Computed values

Formula & Symmetry & Method & Average volume per atom [A^3/atom] \\
\hline
HfNbAg & #129 & r2SCAN & 19 \\
ordered Cd0.5Hg0.5BeTe2 & #82 & WC & 28 \\
LiCu8 & #12 & PET-MAD-S 1.6 (machine-learned potential) & 11 \\
Cd2SnGeP3As & P1 & PBEsol & 24 \\
Mg5S3Se2 & Immm & r2SCAN & 19 \\
Sn6TeSe3S4 & P1 & PET-OMat-S (machine-learned potential) & 29 \\
TiTa2Si4Ge2 & #1 & PET-MAD-S 1.6 (machine-learned potential) & 15 \\
BaCaPdAg & #5 & vdW-DF & 31 \\